| formula | method | Zn-L bond length in the reactant (L = leaving ligand, bound through N) [Å] | total Mayer-Wiberg bond order to the leaving ligand | relaxed force constant of the bond that breaks [N/m] | total Bader charge of the departing ligand in the reactant complex [e] | electronic dissociation energy to unrelaxed fragments [kJ/mol] |
|---|---|---|---|---|---|---|
| gas-phase reaction ZnMe2(NMe3) → ZnMe2 + NMe3 | PBE0-D3(BJ) | 2.387 | 0.07 | 24 | 0.06 | 56 |